Simulation summary

Crystal & Space group & Case & Theory & Result \\
\hline
stannite Cu2HgSiTe4 & I-42m & - & PET-MAD-S 1.6 (machine-learned potential) & ΔH$_{f}$ -0.16 eV/atom \\
tetragonal BaIr$_{2}$B$_{2}$ & I4/mmm & - & PBEsol & V/N 17.3 Å³ per atom \\
ZrTi4Nb3N8 & R3m & - & LDA & V/N 9.9 Å³ per atom \\
cubic BaPbSn$_{2}$O$_{6}$ & Fm$\bar{3}$m & - & PBE & lattice parameter a 8.314 angstrom; mass density 7.835 g/cc; mean nearest-neighbor separation 2.251 angstrom \\
monoclinic SiSI$_{2}$ & C2/m & on the lattice of SiSeI2 & LDA & near-Fermi-level density of states (DOS, window half-width ≈ 0.2 eV) 0.437 states/eV per atom \\
Ni4AlSi & P-6m2 & - & SevenNet-l3i5 (machine-learned potential) & incompressibility 194 GPa \\
trigonal ordered Nb$_{0.5}$Ta$_{0.5}$Al$_{5}$ & P312 & - & PBEsol & V/N 16.0 Å³ per atom \\
In2GaAlO6 & Cm & +1% biaxial strain in the (001) plane & PBE & V/N 12.4 Å³ per atom \\
Ga5AlAs6 & R3 & - & GFN1-xTB (tight binding) & VRH shear modulus G 29.36 GPa; isotropic Young's modulus in the Voigt–Reuss–Hill (VRH) scheme 74.62 GPa; elastic constant C$_{11}$ 97.90 GPa; elastic constant C$_{12}$ 37.73 GPa; elastic constant C$_{13}$ 25.09 GPa; elastic constant C$_{33}$ 116.9 GPa \\
monoclinic ordered PtS$_{0.75}$Se$_{0.75}$Te$_{0.5}$ & Pm & +1.6% uniaxial strain along [010] & PBEsol & d$_{max}$ from Pt to its first coordination shell 2.670 angstrom; average lateral strain -0.797 % \\
rhombohedral AuCuCl$_{2}$ & R3m & at 1.5 GPa & PBE & lattice parameter a 3.652 angstrom; c-axis lattice parameter 22.13 angstrom; mass density 6.457 g/cc; mean nearest-neighbor separation 2.284 angstrom; mean distance between the gold site and the 4 closest atoms 2.640 angstrom \\
cubic NbMn$_{2}$Al & Fm$\bar{3}$m & +1% biaxial strain in the (001) plane & PBE & near-Fermi-level density of states (DOS, window half-width ≈ 0.2 eV) 0.766 states/eV per atom; Fermi-surface average of v$_{F}$ 2.258 10⁵ m/s; spin polarization P close to the Fermi level -97.52 %; maximum local spin moment 1.188 μB; strain energy 2.370 meV per atom; mean biaxial stress (tension positive) 2.979 GPa \\